Simulation summary

TPSS run on ordered YGa0.5Al0.5N2 (Imma, no. 74), Imma order with 46% unlike pairs (remark: doubtful: it includes the strain energy of another functional's geometry) finished: total energy with respect to the P2/m-ordered phase = 7.847 meV/atom
PBE run on Hf2ZrC3 (C2/m, no. 12) (remark: doubtful: it includes the strain energy of another functional's geometry) finished: total energy with respect to the P2/m-ordered phase = -0.554 meV/atom
LDA run on ZrPtS4 (C2/m, no. 12) (remark: doubtful: it includes the strain energy of another functional's geometry) finished: total energy with respect to the P2/m-ordered phase = -12.67 meV/atom
PBEsol run on TaNbO5 (P21/m, no. 11) finished: total energy with respect to the P2/m-ordered phase = 0.334 meV/atom